First-principles data

[r2SCAN] ordered La2Hf1.5Ti0.5O7 in R-3m, No. 166: ρ = 7.460 g/cm³, mean nearest-neighbour distance = 2.115 Å, a = 7.540 Å, unit-cell parameter c = 18.48 Å, mean Ti–neighbor distance (6 nearest neighbors) = 1.996 Å, mean Hf–neighbor distance (6 nearest neighbors) = 2.081 Å
[r2SCAN] TaNbO5 in Pmc2_1, No. 26: ρ = 4.869 g/cm³, mean nearest-neighbour distance = 1.855 Å, a = 3.557 Å, unit-cell parameter c = 12.16 Å, mean Ta–neighbor distance (5 nearest neighbors) = 1.928 Å, mean Nb–neighbor distance (5 nearest neighbors) = 1.926 Å